Calculated properties

LDA gives RbAlSbH (No. 160) an average electron effective mass of 0.15 m_e. rSCAN gives Cs2SnBr2Cl2I2 (No. 69) an average electron effective mass of 0.46 m_e. r2SCAN+D3(BJ) gives AlSF (No. 156) (remark: doubtful) an average electron effective mass of 0.46 m_e. SCAN+rVV10 gives BeCu2Br4 (No. 121) an average electron effective mass of 0.28 m_e. r2SCAN predicts that Cd4TeSe2S (Pm) has an average electron effective mass of 0.10 m_e. PBEsol gives Rb5Cl4I (No. 12) an average electron effective mass of 0.39 m_e. HSE06+D3 gives a 2D form of PdP2S6 (No. 5) (3-layer-thick film) (remark: doubtful) an average electron effective mass of 0.71 m_e. PBEsol gives Sr2Sn3O8 (No. 12) an average electron effective mass of 0.35 m_e. r2SCAN gives Ga5SbAs2Se3 (No. 25) an average electron effective mass of 0.10 m_e. HSE06 gives In2AlGa3As4Sb2 (No. 1) an average electron effective mass of 0.05 m_e. PBEsol gives Cd3Zn2Se3TeS (No. 8) an average electron effective mass of 0.07 m_e. TASK gives IrPS3Se (No. 12) an average electron effective mass of 0.89 m_e. r2SCAN gives YCuS2 (No. 156) an average electron effective mass of 0.77 m_e. rev-vdW-DF2 gives a 2D form of CaTlSCl (No. 160) (2-layer-thick film) an average electron effective mass of 0.99 m_e. rev-vdW-DF2 gives TaMoReS6 (Cm) an average electron effective mass of 0.95 m_e. r2SCAN+D3(BJ) gives Ga2AlNP2 (I-4m2) an average electron effective mass of 0.21 m_e. optPBE-vdW gives CdAtCl (C2) an average electron effective mass of 0.29 m_e. PBEsol predicts that HfS2 (No. 227) has an average electron effective mass of 0.26 m_e. r2SCAN predicts that a 2D form of HfSSe (No. 12) (1 monolayer) has an average electron effective mass of 0.36 m_e. rVV10 predicts that a 2D form of WMo2S5Te (No. 8) (1 monolayer) has an average electron effective mass of 0.57 m_e. LDA gives Ca2MgS3 (No. 71) (remark: doubtful) an average electron effective mass of 0.43 m_e. r2SCAN gives SnGeBi4Te8 (No. 10) an average electron effective mass of 0.15 m_e. PBEsol gives SrPb2Zr3F18 (No. 71) (remark: doubtful) an average electron effective mass of 1.91 m_e. vdW-DF3-opt1 gives a 2D form of HfPt2S6 (No. 148) (2-layer-thick film) an average electron effective mass of 0.87 m_e.